Relaxed structures from a DFT study of Si on As's site at the Al core of the 90° Shockley partial in AlAs (F-43m)

They can include metastable forms and reference structures, such as a clean host or a free molecule. Learned potentials proposed many of the starting structures, and made any amorphous part.

The defect in the dipole's cell (Al288As287Si, charge +1), relaxed in r2SCAN:
576
Lattice="19.6482 -19.728 0.0167 22.0094 19.728 -0.0284 0 0 16.0645" pbc="T T T"
Al 24.94 -12.721 0.01
As 10.991 -10.279 0.015
As 17.979 -10.27 0.008
As 24.905 -10.268 0.008
Al 20.303 -9.452 0.007
Al 27.209 -9.453 0.003
As 20.335 -6.988 0.012
As 27.226 -6.999 0.01
Al 22.656 -6.165 0.01
Al 29.535 -6.209 0.027
Al 15.703 -6.14 0.014
As 15.816 -3.677 0.028
As 22.781 -3.7 0.01
As 29.601 -3.742 0.021
Al 18.182 -2.869 0.022
Al 25.104 -2.866 0
As 3.456 -0.426 0.037
Al 20.843 0.42 0.015
As 35.484 2.831 0.005
As 21.176 2.869 0.011
As 14.397 3.012 -0.009
Al 23.51 3.708 0.003
Al 16.681 3.759 0.008
As 30.653 6.109 0.036
As 16.751 6.201 0.014
As 23.628 6.166 0.004
Al 19.049 7.003 0.005
Al 25.96 6.979 0.006
Al 32.992 6.962 -0.002
As 12.155 9.443 -0.009
As 25.996 9.443 -0.002
As 19.066 9.454 0.009
Al 14.46 10.23 0.032
Al 21.366 10.28 -0.004
Al 28.325 10.264 0.007
As 21.322 12.74 -0.011
As 28.297 12.729 -0.016
Al 16.723 13.489 -0.002
Al 23.629 13.56 -0.019
As 18.499 -0.42 0.056
Al 30.635 3.628 0.098
As 14.431 12.675 0.077
Al 31.92 -3.014 0.232
Al 13.915 0.623 0.269
As 32.48 -0.607 0.742
Al 11.563 0.667 1.337
As 34.784 -0.614 1.745
As 12.197 -3.541 1.915
As 28.843 -0.474 1.945
Al 24.348 0.425 1.944
As 10.991 3.016 1.881
As 16.994 -16.843 2.006
Al 19.31 -16.016 2.009
As 19.184 -13.559 2.011
As 26.095 -13.569 2.001
Al 14.482 -12.763 2.015
Al 21.496 -12.74 2.01
As 14.475 -10.28 2.013
As 21.455 -10.281 2.012
As 28.342 -10.277 2.007
Al 23.763 -9.456 2.014
Al 30.653 -9.512 2.013
Al 9.828 -9.422 2.025
Al 16.812 -9.448 2.018
As 30.641 -7.08 2.02
As 16.848 -6.976 2.028
As 23.788 -6.998 2.014
As 9.836 -6.933 2.009
Al 19.187 -6.163 2.022
Al 26.094 -6.185 2.013
Al 12.171 -6.042 1.97
As 5.012 -3.699 2.002
As 19.313 -3.699 2.033
As 26.19 -3.722 2.007
Al 35.151 -3.045 2.017
Al 7.34 -2.866 2.014
Al 21.655 -2.866 2.015
Al 28.496 -2.932 2.02
Al 14.638 -2.822 2.018
As 21.991 -0.414 2.004
Al 4.652 0.416 2.02
Al 39.34 0.433 1.961
As 4.277 2.864 1.989
As 17.732 2.864 2.026
As 24.683 2.872 1.999
Al 34.204 3.583 2.017
Al 6.562 3.703 1.96
Al 20.046 3.698 2.022
Al 27.053 3.674 2.005
Al 13.248 3.861 1.953
As 27.136 6.142 2.009
As 34.153 6.077 1.998
As 20.165 6.157 2.016
As 13.303 6.282 2.003
Al 29.484 6.949 2.047
Al 8.727 7.011 1.967
Al 15.616 7.013 2.018
Al 22.477 6.991 2.012
As 29.511 9.433 2.016
As 15.618 9.452 2.036
As 22.514 9.453 2.007
Al 17.915 10.264 2.018
Al 24.832 10.275 2.004
As 17.872 12.716 2.017
As 24.8 12.739 1.992
Al 20.163 13.551 2
Al 27.121 13.564 1.991
As 20.045 16.01 1.982
Al 22.334 16.849 1.974
As 22.016 19.305 1.974
Al 32.933 -6.3 2.127
As 7.035 -0.408 2.063
Al 17.414 0.411 2.094
As 15.078 -0.4 2.169
As 31.767 2.78 2.154
As 32.89 -3.864 2.269
Al 31.076 0.412 2.476
Si 11.025 -0.3 3.639
As 38.13 -0.42 3.91
Al 27.691 0.414 3.9
Al 35.748 0.419 3.882
Al 9.939 3.808 3.93
As 20.475 -16.853 4.011
Al 22.778 -16.028 4.009
As 15.685 -13.567 4.017
As 22.647 -13.574 4.015
Al 24.946 -12.755 4.008
Al 18.012 -12.74 4.016
As 10.99 -10.287 4.029
As 17.981 -10.278 4.019
As 24.894 -10.303 4.017
Al 20.304 -9.459 4.019
Al 27.191 -9.492 4.014
Al 13.312 -9.407 4.011
As 27.184 -7.053 4.021
As 20.34 -6.997 4.022
As 13.328 -6.914 3.993
Al 29.498 -6.335 4.028
Al 22.656 -6.168 4.02
Al 8.647 -6.102 4.02
Al 15.686 -6.124 4.034
As 29.487 -3.916 4.012
As 36.289 -3.765 4.047
As 15.774 -3.654 4.05
As 22.778 -3.708 4.018
As 8.623 -3.621 4.009
Al 3.808 -2.887 4.01
Al 18.159 -2.859 4.036
Al 25.095 -2.881 4.011
Al 10.998 -2.747 3.952
As 3.495 -0.431 3.997
As 25.386 -0.424 3.982
Al 1.162 0.423 3.986
Al 20.874 0.418 4.037
Al 8.33 0.5 3.965
As 28.208 2.835 4.034
As 7.705 2.896 3.978
As 14.268 2.926 3.979
As 21.189 2.869 4.021
As 35.463 2.859 4.004
Al 16.602 3.698 4.02
Al 23.523 3.703 4.009
Al 37.808 3.701 3.979
As 9.882 6.242 3.979
As 16.712 6.157 4.029
As 23.637 6.165 4.014
Al 12.173 7.048 4.015
Al 19.021 6.975 4.022
Al 25.967 6.985 4.014
Al 32.992 6.951 4.014
As 19.054 9.433 4.022
As 12.154 9.478 4.024
As 26.007 9.453 4.01
Al 21.356 10.269 4.016
Al 28.337 10.283 4.017
As 21.319 12.73 4.007
As 28.327 12.76 3.999
Al 16.726 13.507 4.034
Al 23.626 13.554 4
As 23.509 16.015 3.984
Al 18.888 16.854 3.981
As 18.515 -0.412 4.099
Al 13.754 0.508 4.056
Al 30.621 3.622 4.149
As 30.647 6.102 4.08
Al 14.471 10.224 4.052
As 14.45 12.657 4.095
Al 31.698 -3.04 4.272
As 31.18 -0.623 4.805
As 28.867 -0.619 5.782
Al 10.983 0.649 5.84
As 34.809 -0.478 5.92
As 7.036 -0.388 5.926
Al 39.322 0.424 5.925
As 16.978 -16.85 6.015
Al 19.303 -16.026 6.016
As 19.177 -13.567 6.025
As 26.098 -13.561 6.014
Al 14.517 -12.724 6.026
Al 21.491 -12.748 6.022
As 14.491 -10.253 6.015
As 21.448 -10.289 6.028
As 28.344 -10.268 6.025
Al 23.755 -9.466 6.021
Al 9.827 -9.428 6.04
Al 16.825 -9.441 6.026
As 16.862 -6.977 6.025
As 23.772 -7.011 6.029
As 9.832 -6.94 6.031
Al 19.197 -6.163 6.029
Al 26.08 -6.214 6.03
Al 12.17 -6.07 6.013
As 26.15 -3.762 6.028
As 5.023 -3.697 6.018
As 19.325 -3.704 6.027
As 12.196 -3.575 5.989
Al 28.459 -3.038 6.009
Al 7.347 -2.851 6.004
Al 21.664 -2.871 6.027
Al 35.128 -2.941 6.036
As 22.008 -0.421 6.03
Al 4.663 0.419 5.963
Al 24.332 0.436 6.008
As 4.283 2.866 5.991
As 17.718 2.871 6.029
As 24.668 2.882 6.023
As 11.011 3.047 6.006
Al 6.564 3.712 5.994
Al 20.044 3.694 6.022
Al 27.024 3.698 6.02
Al 34.282 3.694 6.047
Al 13.314 3.817 6.029
As 13.303 6.247 6.024
As 20.165 6.157 6.028
As 27.127 6.159 6.029
As 34.201 6.157 6.021
Al 8.729 7.019 5.991
Al 15.614 7.004 6.045
Al 22.48 6.988 6.022
As 29.506 9.447 6.032
As 22.518 9.451 6.022
Al 17.918 10.252 6.032
Al 24.836 10.274 6.018
As 17.883 12.701 6.03
As 24.806 12.74 6.008
Al 20.167 13.559 6.013
Al 27.127 13.565 6.006
As 20.05 16.022 5.992
Al 22.341 16.857 5.989
As 22.032 19.316 5.953
Al 30.651 -9.489 6.052
As 30.64 -7.053 6.059
Al 32.943 -6.291 6.115
Al 14.602 -2.789 6.057
Al 17.279 0.434 6.062
Al 29.471 6.971 6.064
As 15.617 9.445 6.06
As 32.908 -3.851 6.199
As 14.823 -0.316 6.15
As 31.947 2.834 6.172
Al 32.595 0.456 6.486
As 10.26 -0.447 7.865
Al 27.926 0.419 7.918
Al 35.97 0.399 7.879
As 20.471 -16.856 8.017
Al 22.773 -16.031 8.016
As 15.687 -13.558 8.036
As 22.652 -13.57 8.024
Al 18.015 -12.734 8.035
Al 24.942 -12.719 8.011
As 17.979 -10.269 8.038
As 24.906 -10.266 8.025
Al 20.303 -9.452 8.036
Al 13.323 -9.431 8.028
Al 27.209 -9.449 8.03
As 13.357 -6.954 8.002
As 20.336 -6.988 8.042
As 27.226 -6.996 8.04
Al 22.656 -6.164 8.038
Al 8.614 -6.146 8.042
Al 15.705 -6.141 8.028
As 36.283 -3.789 8.024
As 8.531 -3.684 8.04
As 15.821 -3.676 8.016
As 22.781 -3.699 8.038
Al 3.835 -2.865 8.031
Al 10.868 -2.857 7.961
Al 18.187 -2.865 8.032
Al 25.104 -2.865 8.029
As 3.559 -0.405 8.005
As 18.519 -0.417 8.009
As 25.539 -0.418 7.958
As 38.277 -0.431 7.96
Al 1.181 0.419 7.992
Al 7.964 0.427 8.037
Al 20.857 0.423 8.009
As 35.485 2.832 8.036
As 7.654 2.886 8.015
As 21.181 2.873 8.031
As 28.238 2.857 8.006
As 14.419 3.038 8.046
Al 23.515 3.711 8.028
Al 37.813 3.709 8.008
Al 9.889 3.815 8.034
As 9.862 6.246 8.006
As 23.631 6.169 8.034
Al 12.168 7.018 8.039
Al 19.059 7.013 8.042
Al 25.962 6.983 8.037
Al 32.991 6.962 8.033
As 25.999 9.448 8.031
As 12.158 9.45 8.035
As 19.073 9.464 8.043
Al 21.374 10.29 8.031
Al 28.327 10.269 8.04
As 28.302 12.737 8.022
As 21.332 12.75 8.023
Al 16.725 13.492 8.032
Al 23.64 13.573 8.017
As 23.53 16.035 8
Al 18.892 16.833 8.003
As 10.991 -10.279 8.052
Al 29.535 -6.208 8.06
As 29.601 -3.741 8.055
Al 30.634 3.628 8.131
Al 16.702 3.777 8.053
As 30.652 6.109 8.07
As 16.762 6.216 8.053
Al 14.463 10.235 8.07
As 14.433 12.679 8.112
Al 31.919 -3.014 8.265
Al 13.975 0.644 8.327
As 32.478 -0.606 8.776
Al 11.692 0.639 9.514
As 34.784 -0.612 9.776
As 12.269 -3.6 9.916
As 16.998 -16.842 10.031
Al 19.315 -16.016 10.029
As 19.187 -13.559 10.037
As 26.072 -13.521 10.018
Al 14.485 -12.762 10.046
Al 21.498 -12.74 10.034
As 14.477 -10.279 10.043
As 21.455 -10.28 10.04
As 28.336 -10.257 10.038
Al 23.762 -9.456 10.038
Al 16.813 -9.444 10.046
As 23.785 -6.997 10.044
As 9.843 -6.921 10.05
Al 19.186 -6.157 10.049
Al 26.091 -6.181 10.043
Al 12.194 -6.084 9.993
As 5.04 -3.678 10.049
As 26.186 -3.718 10.039
Al 35.151 -3.043 10.049
Al 21.654 -2.862 10.041
Al 14.703 -2.822 10.03
As 28.837 -0.471 9.979
As 21.986 -0.409 10.019
Al 24.345 0.427 9.97
Al 39.355 0.435 9.974
As 4.239 2.863 10.017
As 24.684 2.875 10.027
As 10.985 2.959 10.003
Al 34.206 3.583 10.049
Al 27.053 3.677 10.036
Al 6.491 3.764 9.994
Al 13.251 3.823 10.032
As 27.138 6.146 10.041
As 34.155 6.077 10.031
As 20.181 6.167 10.049
Al 8.712 7.036 10.008
Al 22.49 7.001 10.045
As 29.514 9.44 10.049
As 22.524 9.463 10.041
Al 24.841 10.287 10.038
As 17.873 12.717 10.049
As 24.814 12.752 10.028
Al 20.164 13.554 10.032
Al 27.135 13.584 10.032
As 20.049 16.014 10.013
Al 22.338 16.853 10.003
As 22.039 19.312 9.965
Al 30.651 -9.506 10.054
Al 9.829 -9.414 10.063
As 30.641 -7.074 10.055
As 16.846 -6.97 10.051
As 19.311 -3.691 10.053
Al 28.493 -2.93 10.053
Al 7.365 -2.808 10.075
As 15.269 -0.424 10.115
Al 4.666 0.42 10.051
Al 17.54 0.413 10.078
As 17.773 2.873 10.055
Al 20.073 3.708 10.051
As 13.305 6.254 10.056
Al 15.614 7.006 10.061
Al 29.485 6.954 10.08
As 15.618 9.447 10.073
Al 17.915 10.263 10.052
Al 32.934 -6.297 10.161
As 7.043 -0.353 10.154
As 31.767 2.78 10.186
As 32.89 -3.862 10.302
Al 31.072 0.413 10.509
As 11.828 -0.411 11.759
As 38.142 -0.418 11.93
Al 27.682 0.416 11.934
Al 35.756 0.42 11.909
As 20.452 -16.854 12.042
Al 22.751 -16.024 12.044
As 15.688 -13.564 12.049
As 22.636 -13.569 12.046
Al 18.016 -12.738 12.047
Al 24.93 -12.74 12.044
As 24.885 -10.29 12.049
Al 27.182 -9.48 12.047
Al 13.319 -9.411 12.047
As 13.338 -6.922 12.034
As 29.485 -3.912 12.044
Al 3.797 -2.881 12.043
Al 25.089 -2.878 12.044
Al 11.197 -2.78 11.974
As 3.453 -0.427 12.005
As 25.373 -0.421 12.017
Al 1.135 0.421 12.003
As 14.335 2.869 12.013
As 35.468 2.86 12.034
As 7.571 3.018 12.017
Al 23.534 3.709 12.043
Al 37.813 3.702 12.009
Al 9.861 3.815 12.009
As 23.648 6.173 12.047
As 9.86 6.254 12.004
Al 25.977 6.997 12.047
Al 32.993 6.952 12.046
As 26.023 9.469 12.043
Al 21.358 10.27 12.048
Al 28.354 10.31 12.05
As 21.318 12.73 12.039
As 28.362 12.797 12.034
Al 23.624 13.555 12.032
As 23.502 16.013 12.015
Al 18.888 16.855 12.01
As 10.994 -10.286 12.062
As 17.981 -10.273 12.051
Al 20.305 -9.455 12.051
As 20.335 -6.991 12.055
As 27.179 -7.043 12.053
Al 29.495 -6.33 12.061
Al 22.654 -6.167 12.052
Al 15.694 -6.124 12.065
Al 8.685 -6.025 12.058
As 36.289 -3.765 12.078
As 15.794 -3.655 12.084
As 22.77 -3.704 12.051
As 8.716 -3.506 12.056
Al 18.176 -2.852 12.068
As 18.558 -0.408 12.133
Al 14.11 0.397 12.101
Al 20.901 0.421 12.073
As 28.206 2.837 12.067
As 21.206 2.873 12.055
Al 16.631 3.695 12.053
As 30.648 6.104 12.112
As 16.726 6.154 12.063
Al 12.158 7.035 12.054
Al 19.03 6.977 12.055
As 19.056 9.434 12.055
As 12.151 9.469 12.058
Al 14.467 10.22 12.086
As 14.45 12.655 12.127
Al 16.725 13.506 12.065
Al 8.064 0.619 12.248
Al 30.62 3.623 12.181
Al 31.697 -3.038 12.304
As 31.178 -0.621 12.838
Al 10.367 0.621 13.394
As 28.863 -0.617 13.814
As 34.816 -0.477 13.949
As 5.008 -3.713 14.041
Al 28.457 -3.037 14.042
Al 7.32 -2.826 14.036
As 6.747 -0.425 14.048
Al 39.315 0.423 13.957
As 4.223 2.87 14.04
As 10.988 2.946 13.972
Al 13.271 3.741 14.02
Al 6.488 3.756 14.046
As 13.295 6.191 14.041
Al 8.71 7.033 14.014
Al 24.835 10.27 14.049
As 24.8 12.732 14.038
Al 20.16 13.554 14.044
Al 27.119 13.558 14.034
As 20.04 16.017 14.023
Al 22.329 16.854 14.019
As 22.02 19.315 13.984
As 16.973 -16.851 14.05
Al 19.295 -16.024 14.054
As 19.175 -13.565 14.06
As 26.068 -13.525 14.065
Al 14.52 -12.722 14.061
Al 21.489 -12.747 14.06
As 14.492 -10.25 14.056
As 21.446 -10.287 14.063
As 28.336 -10.255 14.054
Al 23.754 -9.467 14.062
Al 30.646 -9.486 14.08
Al 9.83 -9.419 14.068
Al 16.827 -9.436 14.062
As 30.639 -7.05 14.089
As 16.859 -6.971 14.066
As 23.77 -7.01 14.064
As 9.842 -6.928 14.06
Al 32.943 -6.29 14.146
Al 19.196 -6.158 14.066
Al 26.077 -6.212 14.065
Al 12.186 -6.074 14.06
As 26.147 -3.76 14.061
As 19.32 -3.698 14.072
As 12.243 -3.586 14.067
Al 21.661 -2.868 14.066
Al 35.129 -2.941 14.067
Al 14.649 -2.796 14.11
As 21.997 -0.417 14.087
Al 4.48 0.409 14.053
Al 17.357 0.421 14.131
Al 24.325 0.437 14.051
As 17.742 2.866 14.066
As 24.668 2.883 14.061
Al 20.057 3.694 14.059
Al 27.024 3.699 14.055
Al 34.285 3.694 14.078
As 20.171 6.156 14.061
As 27.129 6.162 14.062
As 34.204 6.157 14.052
Al 15.597 6.982 14.069
Al 22.483 6.987 14.054
Al 29.473 6.975 14.095
As 15.611 9.428 14.09
As 22.517 9.449 14.053
As 29.51 9.453 14.064
Al 17.911 10.243 14.063
As 17.878 12.693 14.061
As 32.909 -3.85 14.23
As 31.949 2.834 14.203
As 14.973 -0.347 14.256
Al 32.599 0.457 14.515
As 10.219 -0.41 15.662
Al 35.972 0.398 15.913
As 8.523 -3.691 16.05
Al 10.835 -2.789 15.975
As 25.54 -0.419 15.995
As 38.279 -0.432 15.998
Al 7.932 0.38 16.002
Al 27.926 0.419 15.951
As 7.645 2.858 16.007
As 28.239 2.857 16.039
Al 37.812 3.708 16.044
Al 9.873 3.805 15.954
As 9.853 6.24 16.01
Al 12.16 7.008 16.039
As 23.509 16.02 16.028
Al 18.89 16.832 16.037
As 20.456 -16.856 16.065
Al 22.758 -16.028 16.069
As 15.687 -13.558 16.071
As 22.646 -13.567 16.07
Al 18.015 -12.734 16.071
Al 13.321 -9.424 16.069
As 13.352 -6.944 16.059
Al 8.61 -6.149 16.067
As 36.281 -3.791 16.056
Al 3.809 -2.878 16.053
Al 1.116 0.415 16.058
